Mg2Cu6B (Fm-3m); DFT (PBEsol); ρ(300 K): 22.7 uOhm cm
FeB-type titanium monosilicide (Pnma, No. 62), biaxially strained by +0.8% in the (100) plane; PET-MAD-S 1.6 (machine-learned potential) (remark: without LO-TO splitting); maximum zone-center phonon frequency (no LO-TO splitting): 438 cm^-1
hexagonal Ag1 As2 Li1 Sr2 (P-6m2, No. 187); HSEsol; computed E_gap: 0.88 eV
rhombohedral As2 Ga7 Sb5 (R3m, No. 160), at p = 1 GPa; DFT (PBEsol) (remark: without LO-TO splitting); maximum zone-center phonon frequency (no LO-TO splitting): 256 cm^-1
tetragonal Hg1 Se2 Sn1 (P4/mmm, No. 123); DFT (PBEsol); elastic tensor component C13: 33.39 GPa; elastic tensor component C33: 124.2 GPa; elastic tensor component C44: 15.27 GPa; νH: 0.336; isotropic aggregate VP: 3.389 km/s; transverse elastic wave velocity in the polycrystal: 1.685 km/s
orthorhombic Cd2 Mg1 Se1 Te2 (Imm2, No. 44); HSE06 hybrid DFT; computed E_gap: 1.83 eV
tetragonal Pd1 Ru1 Ti4 (P4/mmm, No. 123); HISS; elastic tensor component C44: 94.03 GPa; νH: 0.272; isotropic aggregate VP: 6.497 km/s; transverse elastic wave velocity in the polycrystal: 3.636 km/s; Debye temperature from elastic constants: 485.2 K
cubic Ca1 Co1 H6 K1 (F-43m, No. 216); r2SCAN meta-GGA; CBM effective mass: 0.82 m_0
orthorhombic Hf2 N2 Ta1 Ti1 (Amm2, No. 38); r2SCAN+D3(BJ); DOS within ~0.2 eV of EF: 0.383 states/eV per atom
rhombohedral Ba1 Si1 Zn3 (R3m, No. 160); DFT (PBEsol); volume: 22.2 A^3/atom
tetragonal Cu2 Ru3 W1 (P4/mmm, No. 123); DFT (PBEsol); volume: 13.2 A^3/atom
MgCdSSe (P3m1), -0.5% biaxial strain in the (0001) plane; HSE06 hybrid DFT; computed E_gap: 2.38 eV